HCN* → CH* + N* over Ir(111) with a CH precoverage of 5.8 per nm², 1.03 nm² surface supercell
functional: rev-vdW-DF2
remark: not checked against measurements
reaction energy E_rxn, non-interacting separate adsorbates: -0.47 eV

InMe3 adsorbed on fluorinated monoclinic HfO2(001), with 7.6 bridging F per nm², molecular adsorbate, areal density 0.95 nm⁻²
functional: HSE06-D3//r²SCAN+rVV10
remark: not checked against measurements; one of several forms of this termination; the surface is metastable, as it has a lower form
E_slab+ads − E_slab − E_ads,free: -1.25 eV

Si2N2O (Cmc21), interstitial H, charge -1, atom: N with 3 Si at 1.69 to 1.98 Å, 3.5 Å from the defect
functional: r²SCAN ΔSCF
remark: such values missed their lab check
change in nitrogen 1s binding energy from its perfect-crystal value: -1.67 eV
initial-state contribution to the N 1s core-level shift relative to the perfect crystal: -1.47 eV
final-state term of the N 1s CLS (referenced to the defect-free bulk): -0.20 eV

zinc-blende Ge0.5Si0.5, Al_i defect, growth conditions chosen to minimise the dopant's formation energy, Al chemical potential 0 eV referenced to the element
functional: r²SCAN with HSE06 band edges
remark: a lower state may be missing; the defect may not keep this charge in a larger cell; not checked against measurements
charge-state +2 formation energy (EF at the VB maximum): 2.62 eV